Computed values

Compound, Space group, Method, "Signed spin polarisation of the current (majority +, minority −) [%]", rms Fermi velocity [10⁵ m/s], Drude plasma frequency for E ∥ a [eV], Unscreened plasma frequency along b [eV], c-axis plasma frequency [eV], Minimum plasma frequency over all directions [eV]
HfI, P4/nmm, r2SCAN+D4, 0.00, 2.64, 1.78, 1.78, 1.35, 1.35